Calculated properties

[rev-vdW-DF2] α-cristobalite SiO2(101) with 4.9 single silanols per nm², band of the antisymmetric deformation of CH3 bonded to Si (6 modes per cell) at the reacting site after the step O-H* + SiMe3(NMe2) → O-SiMe3* + HNMe2, 1.6 nm² cell (remark: such values missed their lab check in r2SCAN+rVV10; the product may have lower forms): harmonic wavenumber (intensity-weighted mean) = 1413 cm-1
[ωB97M-V/C-PCM//B3LYP-D4] Ga-O bond cleavage of cluster Ga(OH)2(H2O)-OGa(OH)2(H2O) (modelling Ga2O3) by aqueous oxalic acid, 3 extra explicit H2O, [etchant] = 1 M, incoming ligand coordinates to the metal first (remark: this method missed its lab check; includes the metal's uptake of water; the metal may hold too few waters; forms with a further bridge, which can be much lower, were left out): Gibbs energy of the reactant complex relative to the separated reactants (25 °C) = -9.4 kJ/mol, Gibbs energy of the first transition state relative to the separated reactants (Ga-O forms, 25 °C) = -26.2 kJ/mol, Gibbs energy of the first intermediate relative to the separated reactants (with the bond whole and a new group other than water on the metal, 25 °C) = -65.0 kJ/mol, Gibbs energy of the product complex relative to the separated reactants (25 °C) = -67.6 kJ/mol
[r²SCAN ΔSCF on r²SCAN+rVV10 geometries] hydroxylated bixbyite In2O3(111), with 3.4 bridging OH per nm², Cl atom (in Cl5Si2; bonded to Si; one of 4 alike) of the adsorbed product of the step O-H* + Si2Cl6 → O-Si(SiCl3)Cl2* + HCl (SiCl3 = trichlorosilyl), coverage 0.56 per nm² (remark: not checked against measurements; the product may have lower forms): core-level Cl 2p3/2 binding-energy shift (relative to Cl bonded to Si in gaseous Si2Cl6) = -2.38 eV, initial-state part of the Cl 2p3/2 shift (relative to Cl bonded to Si in gaseous Si2Cl6) = -1.40 eV, final-state (screening) part of the Cl 2p3/2 shift (relative to Cl bonded to Si in gaseous Si2Cl6) = -0.98 eV
[B3LYP-D4/C-PCM] the fourth transition state in the aqueous cleavage of the Si-O bond of SiF3-OSi(OH)3 (a cluster model of SiO2) by water, 4 further explicit waters, in pure water, associative path; at this point: Si-O breaks: Si-O distance (bond to the leaving group) = 2.434 Å, magnitude of the imaginary frequency = 52 cm-1
[HSE06 on r²SCAN+rVV10 geometries] Gd-substituted polar orthorhombic Hf0.5Zr0.5O2 with Gd on 12.5% of cation sites and 3.12% of the O sites vacant to compensate it, +2% biaxial strain relative to the polar phase's (111) plane, lowest-energy orientation for this phase, one Hf14Zr14Gd4O62 SQS cell (remark: not checked against measurements; the best-oriented polar phase is strongly distorted; 4f levels left out): calculated band gap (counting any defect levels) = 5.2 eV
[r2SCAN] amorphous oxide with a metal composition of In:Ga:Zn = 5:1:6, Zn atom (bonded to 5 O at 1.95 to 2.29 Å), defect-free, melt-quenched sample 7 (remark: such values missed their lab check; a learned potential made the glass): quadrupole coupling C_Q of ⁶⁷Zn = -26.6 MHz, field-gradient asymmetry η = 0.78
[ωB97M-V/C-PCM//B3LYP-D4] aqueous reaction Ti(OH)3-OSi(OH)3 + HF (Ti–O cleavage, Ti silicate cluster model), 3 extra explicit H2O, [etchant] = 1 M, incoming ligand coordinates to the metal first (remark: this method missed its lab check; includes the metal's uptake of water; the metal may hold too few waters; forms with a further bridge, which can be much lower, were left out): Gibbs energy of the product complex relative to the separated reactants (25 °C) = -12.2 kJ/mol
[ωB97M-V//ωB97X-D3(BJ)] gas-phase reaction VCl4 + CH3OH → V(CH3O)Cl3 + HCl (remark: this method missed its lab check on activation energies): activation enthalpy at 298 K (from separated reactants, doublet path) = 15.7 kJ/mol
[PW6B95-D3(BJ)//ωB97X-D3(BJ)] gas-phase ligand exchange Sc(Me-amd)Cp2 + Si2H6 → ScHCp2 + CH3NC(CH3)N(CH3)SiH2SiH3, Me-amd: N,N'-dimethylacetamidinate (remark: not checked against measurements): reaction enthalpy at 298 K = 144.0 kJ/mol
[HSE06] Ga substituting for As near the pseudomorphic In0.5Ga0.5As/InP(001) interface, 6.7 Å deep in In0.5Ga0.5As from interface 1, site coordinated by 2 Ga and 2 In (remark: one site in one model): net spin moment (charge state -1) = 1 μB, length of the Ga atom's shortest bond, to Ga (charge state -1) = 2.414 Å, intrinsic atomic orbital (IAO) charge of the Ga atom (charge state -1) = -0.33 e, largest Hirshfeld spin of one atom, on Ga (charge state -1) = 0.23 μB
[LAK on r²SCAN geometries] InAlP2, P-4m2 phase, with 1.56% of P replaced by S (3.4 × 10^20 cm^-3), ordered alloy, periodic dopants in charge state q = 0, undoped lattice parameters from r2SCAN, w/o SOC (remark: not checked against measurements; the sampled k-points may miss some valleys): Fermi level above the conduction band edge (undoped host with as many electrons in jellium) = 0.171 eV
[PBE0-D3(BJ)/SMD//B3LYP-D4] the aqueous cleavage of the Si-O bond of Si(NH2)3-OSiH3 (a cluster model of silicon oxynitride) by F⁻ with NH4⁺, 3 further explicit waters, etchant at 1 mol/L, its parts already together, associative path (remark: this method missed its lab check): Gibbs energy of the reactant complex relative to the separated reactants (25 °C) = 22.7 kJ/mol, Gibbs energy of the first transition state relative to the separated reactants (Si-O forms and H transfer, 25 °C) = 54.8 kJ/mol, Gibbs energy of the first intermediate relative to the separated reactants (adduct, 25 °C) = -3.6 kJ/mol, Gibbs energy of the second transition state relative to the separated reactants (H transfer, 25 °C) = 5.3 kJ/mol, Gibbs energy of the second intermediate relative to the separated reactants (adduct, 25 °C) = -22.6 kJ/mol, Gibbs energy of the third transition state relative to the separated reactants (Si-F forms, 25 °C) = 28.2 kJ/mol